First-principles data

vdW-DF-cx predicts that a sheet of NbSe2 in P63/mmc (1 layer) (remark: doubtful: it includes the strain energy of another functional's geometry) has a ΔHf of -0.79 eV/atom.

rSCAN gives Al₃PN₂ in Cmc2₁, no. 36 (remark: doubtful: it includes the strain energy of another functional's geometry) a ΔHf of -1.24 eV/atom.

GGA-PBE predicts that palladium monogermanide in P2₁3, no. 198 has a ΔHf of -0.35 eV/atom.

revTPSS predicts that an ultrathin sheet of InGaSe₂ in R3m, no. 160 (1 layer) (remark: doubtful: it includes the strain energy of another functional's geometry) has a ΔHf of -0.50 eV/atom.